DFT results

We ran DFT-PBEsol on VMoPt4 (Pmmm, No. 47) and found that its Debye characteristic temperature from elastic data is 388.9 K.
When MgPtPdGe (Pmmm, No. 47) is calculated with DFT-r2SCAN, the volume per atom is 15.2 A^3/atom.
When TiPdZnIn (F-43m, No. 216) is calculated with HISS+SOC, the volume per atom is 16.3 A^3/atom.
We ran DFT-PBEsol on Ba2AgAuAsP (Cm, No. 8) (remark: doubtful: it relaxed to a cell whose proportions differ from the given one's by over 8%) and found that its formation energy per atom is -0.86 eV per atom.
We ran DFT-r2SCAN on Li2CdGeBr6 (R3, No. 146) (in the unit cell of Li2CdSnBr6) and found that its mean distance to the closest neighbouring atom is 2.772 Å and its average distance from the Ge site to its 6 nearest neighbors is 2.848 Å.
When MgHgS2 (Pmn2_1, No. 31) is calculated with DFT-HSE06, the calculated band gap is 1.86 eV.
We ran DD-r²SCANH on TlTeS (P1, No. 1) (+2.25% (001) biaxial strain, out-of-plane dimension fixed) and found that its calculated band gap is 1.79 eV.
When Heusler GdPd2In ((001) in-plane biaxial strain of -1%) is calculated with PET-OMat-S (machine-learned potential) (remark: without LO-TO splitting), the maximum zone-center phonon frequency (no LO-TO splitting) is 131 cm⁻¹.
When Mg2Pb3 (R-3m) is calculated with DFT-HSE06, the lowest ω_opt(Γ) (< 0 if imaginary) is 19.82 cm⁻¹.
We ran optB86b-vdW on ScHfZr3 (Cm) (+2.4% biaxial strain in the (001) plane) and found that its density of states N(E) averaged over approximately E_F ± 0.2 eV is 1.524 states/eV per atom, its elastic strain energy is 10.21 meV per atom and its mean biaxial stress (tension positive) is 2.946 GPa.
We ran DFT-r2SCAN on Fe4Ga4SiGe (C2/m) (remark: not the ground state) and found that its formation energy per atom is -0.04 eV per atom.
When Y4MnFeZn2C2 (I4/mmm, No. 139) is calculated with DFT-HSE06 (remark: doubtful: the cell and its end members may not have kept one structure), the enthalpy of mixing ΔH_mix from the P4/mmm end members Y2FeZnC and Y2MnZnC is -91.77 meV per atom.
We ran PET-OMat-S (machine-learned potential) on KNaCu2Br4 (I222, No. 23) (remark: without LO-TO splitting) and found that its maximum zone-center phonon frequency (no LO-TO splitting) is 293 cm⁻¹.
We ran DFT-PBEsol on Al3AsSb2 (P3m1) (at 0.5 GPa) and found that its volume per atom is 26.9 A^3/atom.
We ran DSH on Sc2O2S (P-3m1, No. 164) (uniaxial strain ε = -3% along [0001]) and found that its calculated smallest valence-to-conduction band gap at the same k-point is 4.480 eV.
We ran MACE-MPA-0 (machine-learned potential) on La2Au3Zn (Pmm2) (remark: without LO-TO splitting) and found that its maximum zone-center phonon frequency (no LO-TO splitting) is 169 cm⁻¹.
When Mg6TiO8 (Fm-3m, No. 225) (uniaxial strain ε = -0.75% along [001]) is calculated with DFT-r2SCAN, the volume per atom is 9.9 A^3/atom.
When GaAl2Sb3 (Imm2) is calculated with DFT-r2SCAN, the a-axis lattice constant is 4.362 Å, the lattice parameter b is 13.08 Å, the unit-cell parameter c is 6.158 Å, the density is 4.623 g cm⁻³ and the mean distance to the closest neighbouring atom is 2.664 Å.
When KAlSeS (C2) is calculated with PBE0, the calculated band gap is 4.66 eV.
We ran r²SCAN+D3(BJ)-ATM+SOC on NaTlSSe (I212121) (remark: doubtful: it includes the strain energy of another functional's geometry) and found that its formation energy per atom is -0.70 eV per atom.
We ran MACE-MPA-0 (machine-learned potential) on K2TiTeO6 (Fm-3m) and found that its speed of sound (longitudinal, polycrystalline) is 7.728 km s⁻¹, its polycrystalline transverse sound velocity is 4.650 km s⁻¹ and its Debye characteristic temperature from elastic data is 661.7 K.
We ran M08-SO on AlIn3N2PAs (P1, No. 1) (uniaxial strain ε = -1% along [001]) and found that its calculated smallest valence-to-conduction band gap at the same k-point is 2.955 eV.
We ran DFT-PBEsol on Ca2SbI (R-3m, No. 166) (remark: without LO-TO splitting) and found that its maximum zone-center phonon frequency (no LO-TO splitting) is 205 cm⁻¹.
When WZn2Ga (P4/mmm, No. 123) is calculated with PET-OMat-S (machine-learned potential), the lowest ω_opt(Γ) (< 0 if imaginary) is 120.3 cm⁻¹.